DFT results

* 5-layer stack of WS2 in AbA BcB CbC AcA CbC stacking, sites lettered from the bottom, anions in capitals: r2SCAN+rVV10 (remark: not checked against measurements) CBM at 0.53 of Γ→K vs. vacuum (top surface) -4.089 eV, CBM weight on layer 1 from the bottom 9 %, CBM weight on layer 2 from the bottom 23 %, CBM weight on layer 3 from the bottom 31 %, CBM weight on layer 4 from the bottom 29 %, CBM weight on layer 5 from the bottom 8 %
* InGaZnO4 (P2/m), Au on Ga's site, Ga and Zn ordered in rows, charge +1, spin 1/2, about Cs symmetry, nucleus: Au with 5 O at 1.98 to 2.24 Å, part of the defect, 2.24 Å from the atom with the most spin: PBEsol on HSE06 geometries (remark: transition-metal guests' couplings missed their lab check; the orbital term is left out, and may be large) A_iso(¹⁹⁷Au) 33.1 MHz, ¹⁹⁷Au hyperfine anisotropy parameter (A∥ − a_iso)/2 11.6 MHz
* Cl interstitial in an amorphous Ga-Zn mixed oxide (Ga:Zn = 5:1 by moles of metal), at a site where it rests at charge -1 as a chloride ion, with Cl bonded to Ga at 2.38 Å, Ga at 2.44 Å, Zn at 2.82 Å, Fermi level at the conduction band minimum, against ½Cl2: r²SCAN (remark: a learned potential made the glass; not checked against measurements; one site in one model) E^f (q = -1) -1.44 eV
* Li2RhGa (F-43m): r²SCAN (remark: not checked against measurements) Ga-p fraction of the projected DOS at the Fermi energy 40 %
* amorphous In-Ga-Zn-O (In:Ga:Zn = 1:3:6), O atom (bonded to 2 In, 1 Ga and 1 Zn; 3.40 Å from the defect) at an O vacancy holding one H (charge -1; as H on metal; the missing O was bonded to 1 In, 1 Ga and 1 Zn; nearest metals Ga at 2.1 Å, Zn at 2.3 Å, Zn at 3.1 Å, In at 3.4 Å and Zn at 3.5 Å): HSE06 on r2SCAN geometries (remark: such values missed their lab check; a learned potential made the glass; it may ionize in a larger cell; metals trap two of the electrons, and in HSE06 such forms are almost never as stable as charge +1) electric quadrupole coupling constant C_Q of the O-17 nucleus 4.39 MHz
* wurtzite AlN with B on 2.08% of the cation sites, stress-free, one quasi-random Al47BN48 cell: r²SCAN (remark: the same calculation in r2SCAN+rVV10 missed its lab check) optical dielectric constant normal to the c-axis 4.20, optical dielectric constant along the c-axis 4.38
* gas-phase C₆HF₅ fragmenting into C₆F₅ and atomic hydrogen, parent molecule: pentafluorobenzene: B2GP-PLYP-D3(BJ)//ωB97X-D3(BJ) (remark: not checked against measurements) D_0 5.07 eV
* amorphous Al₂O₃ (7.2 F nm⁻²), top Al atom (originally bonded to 2 O and 2 F) carrying 1 hfac (the surface has 1 F fewer), 1.11 nm² cell: r2SCAN+rVV10 (remark: one patch of a glass that a learned potential made; the surface is metastable, as it has a lower form) Bader charge of the Al atom 2.61 e, sum of the Bader charges of the ligands -0.88 e, outward atomic displacement of Al 0.41 angstrom, minimum bond length of the Al atom to the surface 1.78 angstrom, Nb(Al–surface), remaining 3